Computed values

According to PBEsol, cubic rubidium hexafluorogermanate (remark: doubtful) has a directionally averaged hole effective mass (harmonic mean) of 6.653 mₑ.
According to HSE06, Nb$_{8}$Sn in Fmmm has a density of states within about 0.2 eV of the Fermi energy of 0.798 states/eV per atom.